{"compound": "Ca3Pd2Ag7", "space_group": "R-3m", "system": "Co dopant on a Pd site (Co_{Pd}), with 25% cobalt", "method": "r²SCAN", "remark": "doubtful: the cells may be in different spin or electronic states, so their differences needn't come from the stated change", "N(E) within ~0.4 eV of E_F [states/eV per atom]": 0.470, "spin polarisation near the Fermi level [%]": -15.12, "net spin magnetisation per cell [μ_B]": 1.81, "largest atomic spin magnetic moment [μ_B]": 2.006}
{"compound": "YScRhPt", "space_group": "P4mm", "system": "neutral Rh vacancy defect (Vac_{Rh}), 32 atoms/cell", "method": "PBEsol", "N(E) within ~0.4 eV of E_F [states/eV per atom]": 0.545}
{"compound": "VNb2TaC4", "space_group": "R-3m", "system": "Ge substituting for C (next to 3 Nb and 3 Ta), 1 in 16", "method": "PBEsol", "N(E) within ~0.4 eV of E_F [states/eV per atom]": 0.412}
{"compound": "Zr2FePd9", "space_group": "P4/mmm", "system": "Ta dopant on a Zr site (Ta_{Zr}), sublattice concentration 1/4", "method": "r²SCAN", "N(E) within ~0.4 eV of E_F [states/eV per atom]": 0.298, "spin polarisation near the Fermi level [%]": -33.55, "net spin magnetisation per cell [μ_B]": 8.897, "largest atomic spin magnetic moment [μ_B]": 3.671}
{"compound": "Co4InSe8", "space_group": "I-4m2", "system": "Te substituting for Se (3-fold site), 1 in 16", "method": "rev-vdW-DF2", "N(E) within ~0.4 eV of E_F [states/eV per atom]": 0.632}
{"compound": "La2ZrRh4Sb3", "space_group": "P-4m2", "system": "neutral Sb vacancy defect (Vac_{Sb}) (4-fold site), 30 atoms/cell", "method": "r²SCAN", "N(E) within ~0.4 eV of E_F [states/eV per atom]": 0.692}
{"compound": "WMo3", "space_group": "Pm-3n", "system": "neutral W vacancy defect (Vac_{W}), 32 atoms/cell", "method": "r²SCAN", "N(E) within ~0.4 eV of E_F [states/eV per atom]": 0.619}
{"compound": "In3GaSe4", "space_group": "Pm-3m", "method": "HSE06", "N(E) within ~0.4 eV of E_F [states/eV per atom]": 0.360, "ω_max(Γ) of the simulation cell [cm-1]": 142.0}